Calculated properties

Compound & Space group & Method & Result \\
\hline
monoclinic SnPd$_2$Ge & P2$_1$/c & r2SCAN & elastic constant (C46) -2.5 GPa \\
C6H2N2S2 & P-1 & r2SCAN+rVV10 & elastic constant (C45) -3.1 GPa; elastic constant (C46) 1.7 GPa; elastic constant (C56) -0.7 GPa \\